DFT results

The complex formed by a Mg substitutional on Si and the C self-interstitial (Mg(Si)–C(i)) in 4H-SiC [P63mc] (4H polytype, charge +1, spin 1/2, on the quasi-cubic site of Si, about Cs symmetry, nucleus: C with 3 C at 1.52 to 1.66 Å and 1 Mg at 1.91 Å, part of the defect and with the most spin) was studied in r2SCAN on HSE06 geometries (remark: in a test radical the isotropic part was over 25% off the all-electron value), where its isotropic ¹³C hyperfine coupling constant equals 227 MHz and its dipolar part of the ¹³C hyperfine interaction, (A∥ − A_iso)/2 equals 58.3 MHz. Within r2SCAN on HSE06 geometries, the complex formed by S at a substitutional site and S at a substitutional site (S(C)–S(C)) in cubic diamond (C) (charge +1, spin 1/2, about C2h symmetry, nucleus: C with 4 C at 1.53 to 1.57 Å, 2.55 Å from the atom with the most spin, mean of 4 alike) (remark: in a test radical the isotropic part was over 25% off the all-electron value) is found to have an isotropic ¹³C hyperfine coupling constant of 7.05 MHz and a dipolar part of the ¹³C hyperfine interaction, (A∥ − A_iso)/2 of 0.70 MHz.